First-principles data

Ag2HgGeTe4 (space group I-42m), +1.5% biaxial strain in the (100) plane, other dimensions held / PET-OMat-S+D3(BJ) (machine-learned potential) / strain energy Es: 4.007 meV per atom / half-trace of the in-plane stress tensor (compression negative): 1.290 GPa